Simulation summary

At the r²SCAN level, F1 La1 Te1 [No. 187] shows a harmonic average of the effective mass of holes over crystal directions of 0.412 m0, an arithmetic mean of the Voigt and Reuss shear moduli of 39.19 GPa, an E_VRH of 99.32 GPa, an elastic tensor component C11 of 131.8 GPa and an elastic tensor component C12 of 61.96 GPa. At the r²SCAN level, Ca1 O3 Zr1 [No. 167] shows a harmonic average of the effective mass of holes over crystal directions of 0.779 m0. At the MVS level, Br3 Cl3 Ge1 K1 Sc1 [No. 1] (remark: doubtful) shows a harmonic average of the effective mass of holes over crystal directions of 3.187 m0. At the HSE level, Ge1 Se1 Sn2 Te2 [No. 5] (remark: doubtful) shows a harmonic average of the effective mass of holes over crystal directions of 0.098 m0. At the LDA level, As1 Br1 Se1 [No. 156] shows a harmonic average of the effective mass of holes over crystal directions of 0.662 m0. At the GGA-PBEsol level, LiIrSe2 [P-3m1] shows a harmonic average of the effective mass of holes over crystal directions of 0.589 m0, an arithmetic mean of the Voigt and Reuss shear moduli of 40.63 GPa, an E_VRH of 101.4 GPa, an elastic tensor component C11 of 173.3 GPa and an elastic tensor component C12 of 58.29 GPa. According to r2SCAN+D4, Al1 I1 O6 Ra1 [No. 149] has a harmonic average of the effective mass of holes over crystal directions of 2.393 m0. According to TASK, Pb3 S1 Se2 [No. 164] (remark: doubtful) has a harmonic average of the effective mass of holes over crystal directions of 0.173 m0.